orthorhombic Ba2MgSe3 (Pnma); r2SCAN+rVV10; nearest neighbours (Mg–Se): 2.55 Å; nearest neighbours (Ba–Se): 3.22 Å
triclinic NbW3(PO4)6 (P1); r2SCAN+U; nearest neighbours (P–O): 1.49 Å; nearest neighbours (W–O): 1.89 Å; nearest neighbours (Nb–O): 1.95 Å
monoclinic K3TmBi2S6 (C2/m); r2SCAN+rVV10; nearest neighbours (Tm–S): 2.73 Å; nearest neighbours (Bi–S): 2.83 Å; nearest neighbours (K–S): 3.14 Å
YAl (Cmcm); DFT (r2SCAN); nearest neighbours (Al–Al): 2.63 Å; nearest neighbours (Y–Al): 3.13 Å
Ti2Ru5AlB2 (P4/mbm); DFT (r2SCAN); nearest neighbours (Ru–B): 2.15 Å; nearest neighbours (Ru–Al): 2.54 Å; nearest neighbours (Ti–B): 2.58 Å
hexagonal MnNiGe (P-62m); DFT (r2SCAN); nearest neighbours (Ni–Ge): 2.35 Å; nearest neighbours (Mn–Ge): 2.59 Å
hexagonal BaThN2 (P63/mmc); DFT (r2SCAN); nearest neighbours (Th–N): 2.51 Å; nearest neighbours (Ba–N): 2.92 Å
monoclinic Cu3(SeO3)2Br2 (C2/m); r2SCAN+U+rVV10; nearest neighbours (Se–O): 1.67 Å; nearest neighbours (Cu–O): 1.92 Å; nearest neighbours (Cu–Br): 2.38 Å
tetragonal Li2ZnSiTe4 (I-4); r2SCAN+rVV10; nearest neighbours (Si–Te): 2.52 Å; nearest neighbours (Zn–Te): 2.63 Å; nearest neighbours (Li–Te): 2.71 Å
orthorhombic K4AgAt3 (Cmmm); r2SCAN+rVV10; nearest neighbours (K–Ag): 3.51 Å; nearest neighbours (K–At): 3.56 Å
rhombohedral BaAu6Al (R-3m); DFT (r2SCAN); nearest neighbours (Au–Al): 2.52 Å; nearest neighbours (Ba–Au): 3.43 Å
triclinic LiSrHg2F8 (P-1); DFT (r2SCAN); nearest neighbours (Li–F): 1.89 Å; nearest neighbours (Hg–F): 2.15 Å; nearest neighbours (Sr–F): 2.44 Å
trigonal ordered RbGdTe1.5S0.5 (P3m1); r2SCAN+rVV10; nearest neighbours (Gd–S): 2.86 Å; nearest neighbours (Gd–Te): 3.09 Å; nearest neighbours (Rb–S): 3.41 Å; nearest neighbours (Rb–Te): 3.58 Å
cubic TiMnNiGa (F-43m); DFT (r2SCAN); nearest neighbours (Mn–Ga): 2.58 Å; nearest neighbours (Ti–Mn): 2.58 Å; nearest neighbours (Ti–Ni): 2.58 Å
monoclinic C2H4O2N2 (P21/c); r2SCAN+rVV10; nearest neighbours (H–N): 1.04 Å; nearest neighbours (C–H): 1.10 Å; nearest neighbours (C–O): 1.24 Å
monoclinic Sr2Ni3F10 (C2/m); r2SCAN+U; nearest neighbours (Ni–F): 1.94 Å; nearest neighbours (Sr–F): 2.46 Å
trigonal Cs2KSb2Cl9 (P-3m1); r2SCAN+rVV10; nearest neighbours (Sb–Cl): 2.51 Å; nearest neighbours (Cs–Cl): 3.71 Å; nearest neighbours (K–Cl): 3.71 Å
CaCo4As12 (Im-3); DFT (r2SCAN); nearest neighbours (Co–As): 2.36 Å; nearest neighbours (Ca–As): 3.13 Å
hexagonal ordered BaGe2.5Si1.5O9 (P-6); DFT (r2SCAN); nearest neighbours (Si–O): 1.61 Å; nearest neighbours (Ge–O): 1.73 Å; nearest neighbours (Ba–O): 2.74 Å
tetragonal Pa2Pt4BeSi3 (P-4m2); DFT (r2SCAN); nearest neighbours (Pt–Si): 2.35 Å; nearest neighbours (Pt–Be): 2.40 Å; nearest neighbours (Pa–Be): 3.13 Å
In2Te (Cmcm); r2SCAN+rVV10; nearest neighbours (In–Te): 3.05 Å
monoclinic C7H7Br2N (P21/c); r2SCAN+rVV10; nearest neighbours (C–H): 1.08 Å; nearest neighbours (C–N): 1.34 Å; nearest neighbours (C–Br): 1.99 Å
orthorhombic LiTlY2S4 (Cmcm); DFT (r2SCAN); nearest neighbours (Li–S): 2.34 Å; nearest neighbours (Y–S): 2.71 Å; nearest neighbours (Tl–S): 3.12 Å
monoclinic Ti2Cr4Si3C3 (C2/c); DFT (r2SCAN); nearest neighbours (Cr–C): 1.96 Å; nearest neighbours (Ti–C): 2.13 Å; nearest neighbours (Cr–Si): 2.51 Å
orthorhombic ZrTaNb6 (Amm2); DFT (r2SCAN); nearest neighbours (Nb–Nb): 2.81 Å; nearest neighbours (Ta–Nb): 2.88 Å; nearest neighbours (Zr–Nb): 2.89 Å
Sr7Sb3N2 (I4/mmm); r2SCAN+rVV10; nearest neighbours (Sr–N): 2.55 Å; nearest neighbours (Sr–Sb): 3.36 Å
rhombohedral CsNa2Cu3P2 (R-3m); DFT (r2SCAN); nearest neighbours (Cu–P): 2.25 Å; nearest neighbours (Na–P): 3.02 Å; nearest neighbours (Cs–P): 3.72 Å
monoclinic manganese(III) iodide (C2/m); r2SCAN+U+rVV10; nearest neighbours (Mn–I): 2.81 Å
tetragonal LaNiGe2Si (I4mm); DFT (r2SCAN); nearest neighbours (Ni–Si): 2.27 Å; nearest neighbours (Ni–Ge): 2.41 Å; nearest neighbours (La–Ge): 3.18 Å
monoclinic La8AgSn2 (C2/m); DFT (r2SCAN); nearest neighbours (La–Ag): 3.13 Å; nearest neighbours (La–Sn): 3.32 Å
hexagonal Hf6RuSi2 (P-62m); DFT (r2SCAN); nearest neighbours (Hf–Ru): 2.62 Å; nearest neighbours (Hf–Si): 2.84 Å
orthorhombic Sc2Cr4Si5 (Ibam); DFT (r2SCAN); nearest neighbours (Si–Si): 2.36 Å; nearest neighbours (Cr–Si): 2.39 Å; nearest neighbours (Cr–Cr): 2.47 Å; nearest neighbours (Sc–Si): 2.62 Å